Simulation summary

We ran DFT-LDA on YScAu2Cd2 in P4/mmm and found that its N(E) within ~0.2 eV of E_F is 0.489 states/eV per atom.
We ran hybrid DFT (HSE06) on tetragonal Hg₂SbZr in #119 (under biaxial strain of -0.8% in the (001) plane) and found that its N(E) within ~0.2 eV of E_F is 0.369 states/eV per atom, its average Fermi velocity is 5.907 10⁵ m/s, its energy relative to the unstrained structure is 1.577 meV atom⁻¹ and its mean in-plane stress (negative in compression) is -1.341 GPa.
We ran OFR2 on monoclinic InNb₂O₆ in #12 and found that its N(E) within ~0.2 eV of E_F is 0.317 states/eV per atom.
When tetragonal Mg₂Pd₃Sc in #123 is calculated with DFT (PBEsol), the N(E) within ~0.2 eV of E_F is 0.468 states/eV per atom and the single-crystal elastic constant C44 is 51.88 GPa.
We ran DFT-LDA on δ-Sb₂Te (sheared by +1.5% between the [11-20] and [1-100] axes) and found that its N(E) within ~0.2 eV of E_F is 0.068 states/eV per atom.
When ScAu4Sn in F-43m (on the lattice of ScCu4Sn) is calculated with revTPSS, the N(E) within ~0.2 eV of E_F is 0.598 states/eV per atom.
We ran r²SCAN+rVV10 on cubic CoCu in #221 (pressurized to 10 GPa) and found that its N(E) within ~0.2 eV of E_F is 0.800 states/eV per atom, its average Fermi velocity is 3.948 10⁵ m/s, its DOS spin polarization near E_F is -63.29 % and its largest single-site spin moment (m_max) is 1.739 μ_B.
When EuCu2Ga2 in P4/nmm is calculated with DFT (r2SCAN), the N(E) within ~0.2 eV of E_F is 1.069 states/eV per atom, the DOS spin polarization near E_F is 53.56 % and the largest single-site spin moment (m_max) is 6.803 μ_B.
We ran DFT (r2SCAN) on hexagonal CaIn₂ in #194 (under biaxial strain of +4.5% in the (11-20) plane) and found that its N(E) within ~0.2 eV of E_F is 0.155 states/eV per atom, its energy relative to the unstrained structure is 26.37 meV atom⁻¹ and its mean in-plane stress (negative in compression) is 3.219 GPa.
We ran GFN1-xTB (tight binding) on tetragonal Nb₅Se₄ in #87 (uniaxial strain ∥ [100]: +1.5%) and found that its N(E) within ~0.2 eV of E_F is 1.509 states/eV per atom.
We ran rVV10 on rhombohedral S₆SnTaTi in #146 ((0001) plane strained biaxially by +1.6%, remaining dimensions unchanged) and found that its N(E) within ~0.2 eV of E_F is 0.229 states/eV per atom, its energy relative to the unstrained structure is 5.099 meV atom⁻¹ and its mean in-plane stress (negative in compression) is 2.265 GPa.
We ran hybrid DFT (HSE06) on trigonal As₄TiZr₃ in #156 (pressurized to 5 GPa) and found that its N(E) within ~0.2 eV of E_F is 0.248 states/eV per atom.
We ran vdW-DF3-opt2 on trigonal SeTe₅Ti₂Zr in #156 and found that its N(E) within ~0.2 eV of E_F is 0.454 states/eV per atom.
We ran optB86b-vdW on hexagonal Cr₂MoN₄V in #187 (under biaxial strain of -1.5% in the (0001) plane) and found that its N(E) within ~0.2 eV of E_F is 0.498 states/eV per atom.
When tetragonal Al₂MnV in #123 (under biaxial strain of -3% in the (001) plane) is calculated with PBEsol+SOC, the N(E) within ~0.2 eV of E_F is 0.702 states/eV per atom, the largest single-site spin moment (m_max) is 2.364 μ_B and the magnitude of the largest atomic orbital magnetic moment is 0.018 μ_B.
When rhombohedral CoInS₂ in #166 is calculated with DFT-LDA, the N(E) within ~0.2 eV of E_F is 0.529 states/eV per atom, the average Fermi velocity is 3.528 10⁵ m/s, the G_Hill is 25.57 GPa, the aggregate Young's modulus Y (VRH) is 69.22 GPa, the single-crystal elastic constant C11 is 131.7 GPa and the single-crystal elastic constant C12 is 74.41 GPa.
When FeCo2Pt4Ni in P2/m is calculated with DFT (PBEsol), the N(E) within ~0.2 eV of E_F is 1.146 states/eV per atom, the DOS spin polarization near E_F is -56.71 % and the largest single-site spin moment (m_max) is 2.864 μ_B.
We ran DFT (PBEsol) on cubic GeLa in #216 and found that its N(E) within ~0.2 eV of E_F is 1.163 states/eV per atom and its ΔE (vs. Cmcm phase) is 930.1 meV atom⁻¹.
When Fe5Co4Ni in P4/m (+3% shear strain between [100] and [001]) is calculated with DFT (PBEsol), the N(E) within ~0.2 eV of E_F is 0.981 states/eV per atom, the DOS spin polarization near E_F is -69.84 %, the largest single-site spin moment (m_max) is 2.688 μ_B, the energy relative to the unstrained structure is 4.418 meV atom⁻¹ and the shear stress component is 4.279 GPa.
We ran HISS on orthorhombic AgFePd₃ in #63 and found that its N(E) within ~0.2 eV of E_F is 0.235 states/eV per atom, its DOS spin polarization near E_F is -24.98 % and its largest single-site spin moment (m_max) is 3.674 μ_B.
We ran r²SCAN+SOC on trigonal Au₃In₂ in #164 and found that its N(E) within ~0.2 eV of E_F is 0.259 states/eV per atom.
When rhombohedral perovskite LaNiO₃ is calculated with hybrid DFT (HSE06), the N(E) within ~0.2 eV of E_F is 0.227 states/eV per atom.
When rhombohedral AgAlF₆ in #148 is calculated with TM (remark: doubtful: a missing or small moment may come from starting with too little spin, or none), the N(E) within ~0.2 eV of E_F is 1.313 states/eV per atom.
We ran DFT (r2SCAN) on RuCo2AgCu4 in R-3m and found that its N(E) within ~0.2 eV of E_F is 0.789 states/eV per atom, its DOS spin polarization near E_F is -65.66 % and its largest single-site spin moment (m_max) is 1.912 μ_B.